At the r²SCAN+rVV10 level, the band of the C-H stretch of CH3 bonded to Mo and Si (the 3rd highest in wavenumber of 3 such; one mode per cell) at the reacting site before the step F* + SiMe3* → SiMe3F (earlier: SiMe3F dissociates at its bond to F) on clean Mo(110) (1.1 nm² supercell) (remark: such values missed their lab check in r2SCAN+rVV10) shows a harm. freq. of 2600 cm-1, a 0→1 transition wavenumber (Morse oscillator estimate) of 2470 cm-1 and a harmonic frequency of the deuterated isotopologue (D replacing H) of 1899 cm-1. At the r2SCAN level, Ag guest atoms at the symmetric (11-22)[1-100] tilt boundary of hcp Ru (on Ru sites, solute coverage 1.06 atoms/nm²) shows a minimum Ag-Ru distance of 2.67 Å, a Bader-analysis charge state of the silver solute (negative = electrons gained) of -0.11 e and a normal expansion relative to the clean grain boundary of 0.02 Å. At the HSE06 level, near-interface Hf_Si in the HfO2/Si(001) system (2.7 Å into the Si from interface 2, the lower (001) face of Si against HfO2, at a site bonded to 4 Si) (remark: one site in one model) shows a total spin magnetic moment (q = -1) of 1 Bohr magnetons, a d(Hf–O), shortest bond of the Hf atom, q = -1 of 2.331 Å, an IAO-based partial atomic charge on Hf at total charge -1 of 0.72 e and a largest Hirshfeld atomic magnetic moment, on Hf, in charge state -1 of 0.48 Bohr magnetons. According to r²SCAN+rVV10, polar orthorhombic (Pca21) HfO2 with Mg on 3.12% of the cation sites and Nb on 6.25% of the cation sites (stress-free, one quasi-random Hf29Nb2MgO64 cell) has an average transverse effective charge Z*_T of Nb of 6.15 e, an average transverse effective charge Z*_T of Hf of 5.22 e, an average transverse effective charge Z*_T of Mg of 2.40 e and an average transverse effective charge Z*_T of O of -2.60 e. According to r²SCAN on HSE06 geometries, the vacancy–H complex (V_{P}–H_{i}) in zinc-blende gallium monophosphide (space group F-43m, #216) (charge +1, spin 1/2, about Cs symmetry, nucleus: Ga with 1 H at 1.60 Å and 3 P at 2.35 to 2.36 Å, 3.91 Å from the atom with the most spin) (remark: this charge is never the stable one; the isotropic part lacks core polarization; in a test radical the isotropic part was over 25% off the all-electron value) has a Fermi contact term for ⁶⁹Ga of 421 MHz and an axial hyperfine coupling constant b of ⁶⁹Ga (with A∥ = a + 2b) of 18.0 MHz. At the LAK ΔSCF on r²SCAN geometries level, a Ga atom (neighbours O at 1.80, 1.85 and 1.87 Å; H at 1.57 Å; nearest metal Zn at 3.00 Å; 1.57 Å from the defect) at an O vacancy holding two H (charge 0; as two H on metals; the missing O was bonded to 2 Ga and 1 Zn; nearest metals Ga at 1.7 Å, Ga at 2.0 Å, Zn at 2.4 Å, Zn at 3.0 Å and Zn at 3.3 Å) in amorphous Ga-Zn oxide (Ga:Zn = 1:1) (remark: not checked against measurements; a learned potential made the glass) shows an E_B(Ga 2p) − ⟨E_B(Ga 2p, defect-free film)⟩ of -0.57 eV. At the ωB97M-V//ωB97X-D3(BJ) level, gaseous SeMe(tBu) (name: (tert-butyl)(methyl)selenium) (remark: not checked against measurements; spin-contaminated; the ion is at best metastable) shows a vertical detachment energy (VDE) of the anion as a loosely bound fragment complex of 1.93 eV. According to PBEsol on HSE06 geometries, the Al–Al complex (Al_{Hf}–Al_{Hf}) in hafnium zirconate (HfZrO4) (space group Pc, #7) (polar orthorhombic phase, Hf and Zr in alternate (001) planes, charge -1, spin 1/2, about C1 symmetry, nucleus: Hf with 7 O at 2.05 to 2.31 Å, 3.61 Å from the atom with the most spin) (remark: this charge is never the stable one) has a spin density integrated over the atom's Voronoi cell of 0.002 electrons. At the harmonic transition-state theory on r²SCAN+rVV10//rev-vdW-DF2 level, the reaction SiH4* → SiH3* + H* on Si-terminated NbSi2(10-12) precovered with 13.7 Si per nm² (1.53 nm² cell) (remark: the same calculation in rev-vdW-DF2 missed its lab check on clean surfaces' barriers; the layer has a lower arrangement that the search missed) shows a log10(k_1/s⁻¹), forward step, T = 200 °C of 5.8, a log10(k_1/s⁻¹), forward step, T = 300 °C of 6.7, a log10(k_1/s⁻¹), forward step, T = 400 °C of 7.3, a log10 of the reverse rate coefficient in s⁻¹ per surface site at 300 °C, for unit coverages of the reacting species of -1.1 and a log10 of the reaction probability per incident gas molecule at 300 °C of -4.7. According to r²SCAN on r²SCAN+rVV10 geometries, reacted TiCp(NMe2)3 (split into C6H18N3Ti (on Si and Ti) and C5H5 (on Ti)) on bare C54-TiSi2(001) (coverage 0.64 per nm²) (remark: the thin slab distorts; the surface is metastable, as it has a lower form; other products may be lower) has a work function with the adsorbate present of 3.19 eV. According to HSE06-D3(BJ)//r²SCAN+rVV10, the reaction N-SiH2(NMe2)* + NH3 → N-SiH2(NH2)* + HNMe2 (co-reactant's ligand exchange; following N-H* + SiH2(NMe2)2 → N-SiH2(NMe2)* + HNMe2; the grafted Si is bonded to one NH of the surface) on β-Si3N4(0001) with 6.0 NH2 and 6.0 NH per nm² (1.50 nm² cell) has a calculated gap between the highest occupied and lowest unoccupied levels of the unreacted thin slab (surface states included) of 4.21 eV, a vacuum-aligned highest occupied eigenvalue of the initial slab of -4.99 eV, a lowest unoccupied energy level of the starting slab with respect to vacuum of -0.78 eV, a calculated band gap of the thin slab at the transition state (surface states included) of 4.03 eV, a calculated thin-slab band gap including surface states after the reaction and removal of any gaseous product of 4.18 eV and a vacuum-referenced highest occupied level of the reacted slab once any volatile product has desorbed of -4.92 eV. At the r2SCAN level, an O atom (neighbours Ga at 1.81 Å (which has 4 O), Ga at 1.85 Å (5 O), Zn at 1.95 Å (4 O); 3.09 Å from the defect) at an O vacancy holding one H (charge 0; as H on metal; the missing O was bonded to 2 Ga and 2 Zn; nearest metals Zn at 1.8 Å, Ga at 1.9 Å, Ga at 2.0 Å, Zn at 2.2 Å and Ga at 3.3 Å) in a-GaZnO (Ga:Zn = 5:1) (remark: not checked against measurements; a learned potential made the glass; it may ionize in a larger cell; this form is never the stable one in HSE06) shows a ¹⁷O isotropic hfcc of -65.1 MHz, a principal ¹⁷O hyperfine coupling constant of smallest magnitude of -54.5 MHz, an intermediate-magnitude ¹⁷O A-tensor principal component of -54.7 MHz and a principal value of A(¹⁷O) with the largest magnitude of -86.1 MHz. At the r2SCAN level, N on Ge's site next to a vacancy of Ge in diamond-cubic Ge (space group Fd-3m) (at the measured lattice, charge -3, C3v symmetry, atom: the defect's N, with 3 Ge as neighbours) (remark: a nearby empty level may soften the modes too much) shows an Einstein frequency along the stiffest axis (all other atoms fixed) of 523 cm-1, an Einstein wavenumber along the intermediate principal axis (all other atoms fixed) of 522 cm-1 and a single-atom vibrational frequency in the softest direction with all other atoms frozen of 238 cm-1. At the B3LYP-D4/C-PCM level, the second transition state in the aqueous cleavage of the Si-O bond of Si(OH)F2-OSiH3 (a cluster model of SiO2) by OH⁻ (2 further explicit waters, etchant at 1 mol/L, associative path; at this point: Si-O breaks) shows an internuclear distance of the scissile Si–O bond to the leaving group of 2.534 Å and a magnitude of the imaginary frequency ν‡ of 126 cm-1. According to LDA, polar orthorhombic (Pca21) HfO2 with N on 3.12% of the anion sites and compensating vacancies on 1.56% of the O sites (clamped to the polar phase's (001) plane at -2% biaxial strain, in its own lowest orientation, Hf32O61N2 cell) (remark: not checked against measurements) has a ΔE vs. polar Pca21 film of -27.4 meV per formula unit. According to HSE06, the Ga–Zn complex (Ga_{Al}–Zn_{Al}) in alpha-aluminum(III) oxide (charge 0, spin 1/2, about C1 symmetry, nucleus: O with 3 Al at 1.84 to 1.92 Å and 1 Zn at 2.16 Å, 2.66 Å from the atom with the most spin) (remark: HSE06, which gave the structure, may spread the hole too far) has a ¹⁷O principal hyperfine coupling constant (smallest in magnitude) of 1.69 MHz, a principal component of A(¹⁷O) with the second-largest magnitude of 1.94 MHz, a principal component of A(¹⁷O) with the largest absolute value of -18.1 MHz and a core-polarization contribution to the ¹⁷O isotropic hyperfine coupling constant of 5.31 MHz.